First-principles data

Crystal & Case & Theory & Remark & Activation barrier from the adsorbed reactant [eV] & Energy of the transition state relative to the gas-phase reactant [eV] \\
\hline
reaction SiF$_3$CH$_3$* → CH$_3$* + SiF$_3$* on Mo/Si-terminated tetragonal MoSi$_2$(110) & - & rev-vdW-DF2 & this method missed its lab check; DFT didn't follow the whole path & 0.88 & 0.48 \\
the reaction SiH3CH3* → CH3* + SiH3* on Si-terminated CoSi2(111) precovered with 5.4 CH3 per nm² & 1.12 nm² cell & optB88-vdW//rev-vdW-DF2 & the same calculation in rev-vdW-DF2 missed its lab check on clean surfaces' barriers; the surface itself rearranges & 1.87 & 1.42 \\